One impact of a neutral 25 eV Ar atom on α-cristobalite SiO2(101) with 4.9 OCH3 per nm² (incident along the normal, on a line that passes 2.00 Å from H 1.9 Å above the top and 1.51 Å from H 0.6 Å above the top, slab at 0 K, depths below the host's highest atom, negative above it) was studied in r2SCAN molecular dynamics (remark: one trajectory, not a mean), where its depth of the projectile (at 37.5 fs) equals -0.23 Å, its depth of the projectile (at 44 fs) equals 0.41 Å, its depth of the projectile (at 66.1 fs) equals 2.33 Å, its depth of the projectile (at 93 fs) equals 4.27 Å, its depth of the projectile (at 103.2 fs) equals 4.70 Å and its depth of the projectile (at 171.6 fs) equals 3.76 Å. One impact of a neutral 25 eV Xe atom on adsorbate-free buckled-dimer Si(100)-p(2×2) surface (at normal incidence, aiming point 0.1 Å from the highest Si atom, line of incidence 0.10 Å from surface Si and 1.82 Å from Si at a depth of 1.4 Å, substrate at 0 K, depths relative to the highest substrate atom, positive into the substrate) was studied in r2SCAN molecular dynamics (remark: the slab is thin for this impact; one trajectory, not a mean), where its depth of the projectile (at 1.3 fs) equals -4.17 Å, its depth of the projectile (at 11.6 fs) equals -3.55 Å, its depth of the projectile (at 22.4 fs) equals -2.90 Å, its depth of the projectile (at 33.4 fs) equals -2.25 Å, its depth of the projectile (at 45.1 fs) equals -1.61 Å and its depth of the projectile (at 47.6 fs) equals -1.48 Å.